Computed values

Q: What does HSE06 hybrid DFT give for SeS7 (C2/c)?
A: The calculated direct band gap is 2.96 eV.

Q: What does r2SCAN meta-GGA give for the Li5SbO5(010) surface (No. 12)?
A: The ionization potential (IP) is 5.66 eV.

Task: estimate the r2SCAN meta-GGA result for SmHO (F-43m).
Answer: bulk elastic modulus 127 GPa

Q: What does r2SCAN meta-GGA give for nickel niobate (NiNb2O6) (No. 136)?
A: The D_calc is 5.58 g/cm^3, the E_hull (compound itself excluded from the hull) is 29 meV per atom and the atomization energy per atom is 6.36 eV/atom.